DFT results

Calculations on Ba$_{2}$As$_{3}$P$_{3}$ in Cm with DFT (PBEsol) yield a polycrystalline shear modulus in the Voigt-Reuss-Hill approximation of 23.07 GPa, a Young's modulus E in the Hill approximation of 58.69 GPa, a maximum phonon frequency at Γ (simulation cell) of 352.3 cm-1, a ΔH$_{mix}$ relative to BaP$_{3}$ (C2/m) and BaAs$_{3}$ (C2/m) of 36.58 meV per atom, a Poisson's ratio (Voigt–Reuss–Hill average) of 0.272 and a longitudinal sound speed in the polycrystalline material of 3.907 km/s.
With PET-MAD-S 1.6 (machine-learned potential), we obtain for TiHfAsP in P$\bar{3}$m1 a polycrystalline shear modulus in the Voigt-Reuss-Hill approximation of 82.44 GPa, a Young's modulus E in the Hill approximation of 203.9 GPa, a C$_{11}$ of 211.3 GPa, a C$_{12}$ of 73.78 GPa, a C$_{13}$ of 95.61 GPa and a C$_{33}$ of 211.4 GPa.
With DFT (PBEsol), we obtain for Cu$_{2}$Sr$_{3}$BaSi$_{4}$O$_{14}$ in Cm a polycrystalline shear modulus in the Voigt-Reuss-Hill approximation of 39.82 GPa, a Young's modulus E in the Hill approximation of 104.4 GPa, a maximum phonon frequency at Γ (simulation cell) of 987.7 cm-1, a highest spin moment of any atom of 0.619 Bohr magnetons, a ΔH$_{mix}$ relative to Ba$_{2}$CuSi$_{2}$O$_{7}$ (P$\bar{4}$21m) and Sr$_{2}$CuSi$_{2}$O$_{7}$ (P$\bar{4}$21m) of -0.540 meV per atom and a Poisson's ratio (Voigt–Reuss–Hill average) of 0.311.
With MACE-MPA-0 (machine-learned potential), we obtain for InCdLiTeSe$_{2}$ in P1 a polycrystalline shear modulus in the Voigt-Reuss-Hill approximation of 13.71 GPa, a Young's modulus E in the Hill approximation of 35.58 GPa, a maximum phonon frequency at Γ (simulation cell) of 353.2 cm-1, a ΔH$_{mix}$ relative to LiCdInSe$_{3}$ (Cm) and LiCdInTe$_{3}$ (Cm) of 0.531 meV per atom, a Poisson's ratio (Voigt–Reuss–Hill average) of 0.298 and a longitudinal sound speed in the polycrystalline material of 3.149 km/s.
With PET-OMat-S (machine-learned potential), we obtain for ZnAuCsTe$_{2}$ in Cmme a polycrystalline shear modulus in the Voigt-Reuss-Hill approximation of 6.67 GPa, a Young's modulus E in the Hill approximation of 17.49 GPa and a Poisson's ratio (Voigt–Reuss–Hill average) of 0.310.
Calculations on chalcopyrite SnZnAs$_{2}$ with DFT (PBEsol) yield a polycrystalline shear modulus in the Voigt-Reuss-Hill approximation of 32.37 GPa, a Young's modulus E in the Hill approximation of 82.64 GPa, a C$_{11}$ of 89.44 GPa, a C$_{12}$ of 47.72 GPa, a C$_{13}$ of 47.13 GPa and a C$_{33}$ of 91.82 GPa. Experimentally, SnZnAs2 (I-42d) has a Young's modulus of 97.7 GPa.
With PET-OMat-S (machine-learned potential), we obtain for TaV3Ga2C2 in P3m1 a polycrystalline shear modulus in the Voigt-Reuss-Hill approximation of 115.6 GPa, a Young's modulus E in the Hill approximation of 282.3 GPa, a C$_{11}$ of 302.7 GPa, a C$_{12}$ of 85.85 GPa, a C$_{13}$ of 112.1 GPa and a C$_{33}$ of 292.4 GPa.
With DFT (r2SCAN), we obtain for AlZnAsS in Cm a polycrystalline shear modulus in the Voigt-Reuss-Hill approximation of 40.41 GPa, a Young's modulus E in the Hill approximation of 102.8 GPa, a Poisson's ratio (Voigt–Reuss–Hill average) of 0.271, a longitudinal sound speed in the polycrystalline material of 5.749 km/s, a S-wave velocity of the polycrystalline material of 3.220 km/s and a Debye temperature from elastic wave velocities of 385.3 K.